Compound, Space group, experiment, Functional, Result
TlBiS2, R-3m, band gap = 0.4 eV, r2SCAN + SOC, r2SCAN gap with the coupling 0.11 eV
Ca(O2)2, P2/m, -, r2SCAN+rVV10, magnetic moment 0.0 μB per atom